Calculated properties

Crystal, Space group, System, Functional, Remark, Maximum zone-center phonon frequency (no LO-TO splitting) [1/cm]
ordered Sn0.5Ge0.5, C2/m, -, r2SCAN, without LO-TO splitting, 263
ScAlPAs, P3m1, -, MACE-MPA-0 (machine-learned potential), without LO-TO splitting, 375
Fr2PbCl4, I4/mmm, -, PET-MAD-S 1.6 (machine-learned potential), without LO-TO splitting, 190
Ti3Mo2Pt, P4/mmm, -, EAM (force field), without LO-TO splitting, 248
In2Se, P-3m1, "-1.5% equibiaxial strain in (11-20), other strain components zero", PBEsol, without LO-TO splitting, 138
InAl3NSb3, R3m, -, PBEsol, without LO-TO splitting, 535
ordered Sc0.5Al0.5N, R3m, -, r2SCAN, without LO-TO splitting, 706
Ba2ZnWS6, Fm-3m, -, PBEsol, without LO-TO splitting, 448
MgTa3C, Pm-3m, -, PET-MAD-S 1.6 (machine-learned potential), without LO-TO splitting, 691
Ti2VWN2, P4mm, -, PET-MAD-S 1.6 (machine-learned potential), without LO-TO splitting, 524
Li3TaTe4, P-43m, -, PET-OMat-S (machine-learned potential), without LO-TO splitting, 330
Ga2Y3N5, R3m, -, MACE-MPA-0 (machine-learned potential), without LO-TO splitting, 591
Au3VSe4, P-43m, -, HSE06, without LO-TO splitting, 298
SrSnP2O8, C2/m, -, r²SCAN+D3(BJ)-ATM, without LO-TO splitting, 1206
ordered In0.2Ga0.8Sb, I-4m2, -, PET-OMat-S+D3(BJ) (machine-learned potential), without LO-TO splitting, 222
MgHg2Te3, Imm2, under an applied pressure of 2 GPa, HSE06, without LO-TO splitting, 264